Simulation summary

| Crystal | Symmetry | Method | Result |
|---|---|---|---|
| Zr6NiC4 | Cmcm | DFT (r2SCAN) | first-neighbor distance r(Zr–C) 2.26 Å; first-neighbor distance r(Zr–Ni) 2.53 Å |
| CoGeIrO6 | P-31c | r2SCAN+U | first-neighbor distance r(Ge–O) 1.89 Å; first-neighbor distance r(Ir–O) 1.93 Å; first-neighbor distance r(Co–O) 2.11 Å |
| PtNaCl5 | C2/c, #15 | r2SCAN+rVV10 | first-neighbor distance r(Pt–Cl) 2.33 Å; first-neighbor distance r(Na–Cl) 2.77 Å |
| IrCa3C4 | C2/m, #12 | DFT (r2SCAN) | minimum C–C interatomic distance 1.29 Å; first-neighbor distance r(Ir–C) 1.96 Å; first-neighbor distance r(Ca–C) 2.54 Å |
| C10H8O8Zn | C2/c, #15 | r2SCAN+rVV10 | first-neighbor distance r(H–O) 0.98 Å; first-neighbor distance r(H–C) 1.08 Å; first-neighbor distance r(C–O) 1.27 Å; first-neighbor distance r(Zn–O) 1.93 Å |
| AlAg8Mg2 | Immm, #71 | DFT (r2SCAN) | first-neighbor distance r(Ag–Al) 2.57 Å; first-neighbor distance r(Mg–Ag) 2.79 Å; minimum Ag–Ag interatomic distance 2.81 Å |
| ZnCuPdLa | R3m, #160 | DFT (r2SCAN) | first-neighbor distance r(Cu–Zn) 2.56 Å; first-neighbor distance r(Pd–Zn) 2.58 Å; first-neighbor distance r(La–Cu) 2.96 Å |
| Au3Ag13 | Amm2, #38 | DFT (r2SCAN) | first-neighbor distance r(Ag–Au) 2.89 Å; minimum Ag–Ag interatomic distance 2.90 Å |
| C10H8O5 | P-1, #2 | r2SCAN+rVV10 | first-neighbor distance r(H–O) 0.97 Å; first-neighbor distance r(C–H) 1.06 Å; minimum C–C interatomic distance 1.21 Å; first-neighbor distance r(C–O) 1.23 Å |
| GaPt6Ba2Si | R-3m, #166 | DFT (r2SCAN) | first-neighbor distance r(Pt–Si) 2.40 Å; first-neighbor distance r(Pt–Ga) 2.55 Å; first-neighbor distance r(Ba–Pt) 3.29 Å |
| Sn2PbRb2S4 | C2/m, #12 | r2SCAN+rVV10 | first-neighbor distance r(Sn–S) 2.51 Å; first-neighbor distance r(Pb–S) 2.94 Å; first-neighbor distance r(Rb–S) 3.24 Å |
| Sc2ZrInB | P4/mmm | DFT (r2SCAN) | first-neighbor distance r(Sc–B) 2.32 Å; first-neighbor distance r(Zr–B) 2.35 Å; first-neighbor distance r(Zr–In) 3.28 Å |
| AuBiOS | P21, #4 | DFT (r2SCAN) | first-neighbor distance r(Bi–O) 2.21 Å; first-neighbor distance r(Au–S) 2.29 Å |
| PdAg3F6 | Fmmm, #69 | DFT (r2SCAN) | first-neighbor distance r(Pd–F) 1.94 Å; first-neighbor distance r(Ag–F) 2.15 Å |
| Zn3Rh2Sr | P6/mmm, #191 | DFT (r2SCAN) | first-neighbor distance r(Rh–Zn) 2.55 Å; first-neighbor distance r(Sr–Rh) 3.23 Å |
| CoZrB4 | Pbam, #55 | DFT (r2SCAN) | minimum B–B interatomic distance 1.68 Å; first-neighbor distance r(Co–B) 2.14 Å; first-neighbor distance r(Zr–B) 2.49 Å |